DFT-r2SCAN predicts that Gd2UN4 (Pbam) has a maximum spin moment within an atomic sphere of 6.88 Bohr magnetons and an energy of the lowest competing magnetic order relative to the lowest altermagnetic order of -3.2 meV per magnetic atom. r²SCAN+rVV10 predicts that Gd5Bi3 (P63/mcm) has a maximum spin moment within an atomic sphere of 7.54 Bohr magnetons and an energy of the lowest competing magnetic order relative to the lowest altermagnetic order of -83 meV per magnetic atom. DFT-r2SCAN gives ScMg4Hf (P4/mmm) a maximum spin moment within an atomic sphere of 0.35 Bohr magnetons. DFT-r2SCAN gives CeNi2P2 (I4/mmm) a maximum spin moment within an atomic sphere of 0.70 Bohr magnetons. DFT-r2SCAN gives Ba2Ga (Pnma) a maximum spin moment within an atomic sphere of 0.19 Bohr magnetons. DFT-r2SCAN gives TiCrSi (Pnma) a maximum spin moment within an atomic sphere of 2.14 Bohr magnetons. r²SCAN+U predicts that Li4GaCr3O8 (P2/m) has a maximum spin moment within an atomic sphere of 2.43 Bohr magnetons. DFT-r2SCAN gives Sc2FeSn2 (C2/m) a maximum spin moment within an atomic sphere of 2.55 Bohr magnetons. r²SCAN+U predicts that CaFe5O7 (P21/m) has a maximum spin moment within an atomic sphere of 3.96 Bohr magnetons, a mean spin-splitting energy over the uppermost 1 eV of the occupied bands of 0.000 eV, an average spin splitting in the lowest 1 eV of unoccupied states of 0.00 eV and an energy of the lowest competing magnetic order relative to the lowest altermagnetic order of 10 meV per magnetic atom. r²SCAN+U gives NaTi8O13 (P1) a maximum spin moment within an atomic sphere of 0.65 Bohr magnetons. DFT-r2SCAN predicts that Co4IrS8 (C2/m) has a maximum spin moment within an atomic sphere of 0.34 Bohr magnetons. DFT-r2SCAN gives CrSn2 (Fddd) a maximum spin moment within an atomic sphere of 3.29 Bohr magnetons and an energy of the lowest competing magnetic order relative to the lowest altermagnetic order of -17 meV per magnetic atom. DFT-r2SCAN predicts that Y2MnIr4Ga3 (P-4m2) has a maximum spin moment within an atomic sphere of 3.64 Bohr magnetons. DFT-r2SCAN predicts that Co3ZnAl4 (P4/mmm) has a maximum spin moment within an atomic sphere of 0.85 Bohr magnetons. DFT-r2SCAN gives FeGeAsO (Pmc21) a maximum spin moment within an atomic sphere of 3.25 Bohr magnetons and an energy of the lowest competing magnetic order relative to the lowest altermagnetic order of -177 meV per magnetic atom. DFT-r2SCAN predicts that B19 TiPt (Pmma) has a maximum spin moment within an atomic sphere of 0.33 Bohr magnetons. DFT-r2SCAN gives Sc (scandium) (R-3m) a maximum spin moment within an atomic sphere of 0.50 Bohr magnetons. DFT-r2SCAN predicts that LaFe2Ga9 (P6/mmm) has a maximum spin moment within an atomic sphere of 1.20 Bohr magnetons. DFT-r2SCAN gives Mn4CuAlC2 (P-6m2) a maximum spin moment within an atomic sphere of 2.61 Bohr magnetons and an energy of the lowest competing magnetic order relative to the lowest altermagnetic order of -7.9 meV per magnetic atom. r²SCAN+U+rVV10 predicts that Cs2CdMnBr6 (R-3m) has a maximum spin moment within an atomic sphere of 4.56 Bohr magnetons. DFT-r2SCAN predicts that Hf2TaMn9 (R-3m) has a maximum spin moment within an atomic sphere of 3.17 Bohr magnetons. r²SCAN+rVV10 gives TiVTe4 (C2/m) a maximum spin moment within an atomic sphere of 1.68 Bohr magnetons. DFT-r2SCAN gives PdScF6 (P-1) a maximum spin moment within an atomic sphere of 0.63 Bohr magnetons. DFT-r2SCAN predicts that FeRu4Ga3 (I4/mmm) has a maximum spin moment within an atomic sphere of 2.99 Bohr magnetons. r²SCAN+U predicts that Cr14MoO24 (P-1) has a maximum spin moment within an atomic sphere of 2.42 Bohr magnetons. r²SCAN+U gives Be3Mn4Ge3O12S (P-43n) a maximum spin moment within an atomic sphere of 4.09 Bohr magnetons, a mean spin-splitting energy over the uppermost 1 eV of the occupied bands of 0.001 eV and an average spin splitting in the lowest 1 eV of unoccupied states of 0.00 eV. r²SCAN+U gives MgNiAl4O8 (R3m) a maximum spin moment within an atomic sphere of 1.66 Bohr magnetons. DFT-r2SCAN predicts that Co2RuGaC (P4/mmm) has a maximum spin moment within an atomic sphere of 1.09 Bohr magnetons. DFT-r2SCAN predicts that Fe7P4 (P-6m2) has a maximum spin moment within an atomic sphere of 3.19 Bohr magnetons. r²SCAN+U+rVV10 gives Rb2WSCl5 (I4mm) a maximum spin moment within an atomic sphere of 0.66 Bohr magnetons. r²SCAN+U+rVV10 gives SrCo2Cl6 (C2/c) a maximum spin moment within an atomic sphere of 2.57 Bohr magnetons and an energy of the lowest competing magnetic order relative to the lowest altermagnetic order of -0.7 meV per magnetic atom. r²SCAN+rVV10 gives Rb2Li2USe4 (C2/m) a maximum spin moment within an atomic sphere of 1.98 Bohr magnetons.